Calculated properties

Task: estimate the ωB97X-D3(BJ) result for the pre-reaction complex of the gas-phase protolysis NiCl2 + HBr → NiBrCl + HCl (spin multiplicity 3).
Answer: interatomic distance R(Ni-Cl) for the bond cleaved during the reaction 2.12 Å, MBO of the Ni–Cl bond that breaks in the reaction 0.99, interatomic distance R(H-Br) for the bond cleaved during the reaction 1.43 Å, MBO of the H–Br bond that breaks in the reaction 0.95, r(Ni–Br) for the bond made in the reaction 2.53 Å and nickel-bromine bond order from Mayer analysis for the bond that the reaction forms 0.42

Task: estimate the ωB97X-D3(BJ) result for the gas-phase ligand exchange Ni(Me-amd)2 + SiH2Cl2 → Ni(Me-amd)Cl + SiH2ClN(C(CH3)(NCH3))(CH3) (Me-amd: N,N'-dimethylacetamidinate).
Answer: Ni-Cl bond length in the first product (bond formed by the reaction) 2.13 Å, Mayer bond order between the newly bonded Ni and Cl atoms in the first product 0.99, Hirshfeld charge q(Ni) in the first product 0.36 e, length of the new silicon–nitrogen bond in the second reaction product 1.79 Å, Mayer bond order of the new Si-N bond in the second product 1.37 and Hirshfeld charge of the silicon atom in the second product 0.33 e